vdW-DF-cx gives alpha-quartz SiO2 in P3121 a calculated band gap of 5.86 eV. Experimentally, SiO2 (P3121) has a band gap of 9.0 eV (quartz, approximate).